DFT results

Calculations on Hf₄Co₂NiPt (No. 6) (at 5 GPa) with OFR2 yield a N(E) within ~0.2 eV of E_F of 0.687 states/eV per atom.

Calculations on Zn₂GaGe (No. 51) with GGA-PBEsol yield a formation energy of 0.10 eV/atom.

With GGA-PBEsol, we obtain for CaCu₂O₂ (No. 141) (on the lattice of SrCu2O2) a computed band gap of 1.54 eV.

With WC, we obtain for Nb₃B₂ (No. 127) a N(E) within ~0.2 eV of E_F of 0.266 states/eV per atom.

With PET-OMAD-S (machine-learned potential), we obtain for 15R-SiC (No. 160) (+1.6% uniaxial strain along [1-100]) an E_strain of 3.669 meV per atom and a uniaxial normal stress (compression negative) of 7.018 GPa.

Calculations on Na2Se5 (C2/m) with HSE yield an atomic volume of 25.2 Å³ per atom.

With MS0, we obtain for In₄AlP₄Sb (No. 44) (+3% biaxial strain in the (001) plane) a median ħω of optical transitions of 4.167 eV, an E_strain of 12.60 meV per atom and a ⟨σ_∥⟩ (tension positive) of 2.623 GPa.

With MACE-MPA-0 (machine-learned potential), we obtain for SnSi₃Te₈ (No. 5) an isotropic shear modulus μ (Hill approximation) of 7.36 GPa, an E_VRH of 18.65 GPa, a ν_VRH of 0.266, a longitudinal wave velocity of the polycrystalline aggregate of 2.220 km/s, a shear sound speed (polycrystalline) of 1.253 km/s and a Debye temperature from elastic wave velocities of 125.6 K.

Calculations on MgTi2TaO6 (R3) (+1.6% biaxial strain in the (0001) plane) with BEEF-vdW (remark: doubtful: the average over energy may be far from the value at the Fermi level itself, and can even change the other way) yield a N(E) within ~0.2 eV of E_F of 0.487 states/eV per atom.

Calculations on Rh₅Al₃ (No. 65) (+2% biaxial strain in the (010) plane) with HSE yield a computed band gap of 0.00 eV.

With r2SCANh, we obtain for wolframite-type GaTaO4 (P2/c) a computed minimum direct band gap of 5.181 eV.

Calculations on TiIr₂Ge (No. 225) (on the lattice of FeIr2Ge) with PBEsol+DMFT yield a max. long-lived d moment (PM state) of 0.131 μB, a maximum equal-time d-shell moment of 1.528 μB and a quasiparticle mass enhancement factor m*/m_b of 1.045.